DFT results

| Compound | Space group | Theory | net magnetic moment μ [μB/atom] |
|---|---|---|---|
| In3UBr6 | P21/c | r²SCAN+U | 0.30 |
| cubic ScZrAgIn | F-43m, #216 | r2SCAN | 0.30 |
| Cs5Ac2F12 | C2/m | r2SCAN | 0.05 |
| MgCoGe2O6 | P21/c | r²SCAN+U | 0.00 |
| tetragonal Cs$_{2}$CaU$_{2}$O$_{7}$ | I4/mmm, #139 | r²SCAN+U | 0.00 |
| triclinic HgGaF$_{6}$ | P-1, #2 | r2SCAN | 0.12 |
| triclinic K$_{2}$Ru(OH)$_{6}$ | P-1, #2 | r2SCAN | 0.00 |
| monoclinic Sr$_{3}$Th$_{2}$PuAs$_{6}$ | C2/m, #12 | r²SCAN+rVV10 | 0.00 |
| Cr5Al | Cmmm | r2SCAN | 0.00 |
| cubic Fr$_{2}$RbCeCl$_{6}$ | Fm-3m, #225 | r²SCAN+U | 0.10 |
| monoclinic KAgFeBr$_{5}$ | C2/c, #15 | r²SCAN+U+rVV10 | 0.00 |
| monoclinic BaFe$_{2}$I$_{8}$ | C2/m, #12 | r²SCAN+U+rVV10 | 0.00 |